CsCrH3 [I4/mcm, no. 140] | r2SCAN+rVV10 | net moment: 0.00 μB/atom
TiO2 [Pmmn, no. 59] | r2SCAN+D4 | net moment: 0.00 μB/atom
NbCO4 [Cmm2, no. 35] | DFT-PBE | net moment: 0.00 μB/atom
Cu3VO4 [I-42m, no. 121] | DFT (r2SCAN) | net moment: 0.00 μB/atom
Cs2LiPS4 [Fddd] | DFT (r2SCAN) | net moment: 0.00 μB/atom
LiMnS2 [Pnnm] | DFT (r2SCAN) | net moment: 0.00 μB/atom
Pd2TeI2 [P-6m2, no. 187] | DFT-PBE | net moment: 0.00 μB/atom
SbB3O6 [C2, no. 5] | r2SCAN+rVV10 | net moment: 0.00 μB/atom
TmPtOS2Cl [P-3m1, no. 164] | r2SCAN+rVV10 (remark: 4f moments left out) | net moment: 0.00 μB/atom
CaNiBi [F-43m, no. 216] | DFT (r2SCAN) | net moment: 0.00 μB/atom
LiSn [P4/mmm] | DFT-PBEsol | net moment: 0.00 μB/atom
Sr2SiSe4 [P21, no. 4] | r2SCAN+rVV10 | net moment: 0.00 μB/atom
K2SnGeSb2 [R3m, no. 160] | r2SCAN+rVV10 | net moment: 0.00 μB/atom
Cs2IrReO8 [I-42m, no. 121] | DFT (r2SCAN) | net moment: 0.00 μB/atom
CsCuIn2S4 [I-4m2] | DFT (r2SCAN) | net moment: 0.00 μB/atom
SrRu4Sb12 [Im-3] | DFT (r2SCAN) | net moment: 0.00 μB/atom
LuAgSe2 [R-3m, no. 166] | hybrid DFT (HSE06) | net moment: 0.00 μB/atom
L12 YbAl3 | DFT (r2SCAN) | net moment: 0.00 μB/atom
Rb2PbGeBr6 [P21, no. 4] | DFT (r2SCAN) | net moment: 0.00 μB/atom
SrAlSi [P-6m2, no. 187] | DFT (r2SCAN) | net moment: 0.00 μB/atom
Ga(NH3)H3 [P21/m] | HSE06+D3 | net moment: 0.00 μB/atom
Ra3Au [R-3c, no. 167] | DFT (r2SCAN) | net moment: 0.00 μB/atom
MoInSi2 [P4/mmm, no. 123] | r2SCAN+rVV10 | net moment: 0.00 μB/atom
Bi2Zn5S8 [P-4m2] | r2SCAN+rVV10 | net moment: 0.00 μB/atom
BaHCl [P4/nmm] | DFT-PBEsol | net moment: 0.00 μB/atom
CuTaBr3Cl3 [R3, no. 146] | r2SCAN+D4 | net moment: 0.00 μB/atom
Li3NiMnO5 [P2/c, no. 13] | r2SCAN+U | net moment: 0.00 μB/atom
PaVB2 [Pnma, no. 62] | DFT (r2SCAN) | net moment: 0.00 μB/atom
Cs2Hg3Sn2S8 [P-1, no. 2] | r2SCAN+rVV10 | net moment: 0.00 μB/atom
KBaNiGa [Cmcm, no. 63] | DFT (r2SCAN) | net moment: 0.11 μB/atom
LaYB2N2 [Amm2, no. 38] | DFT (r2SCAN) | net moment: 0.00 μB/atom
ZrP2S6 [P42/m, no. 84] | HSE06+D3 | net moment: 0.00 μB/atom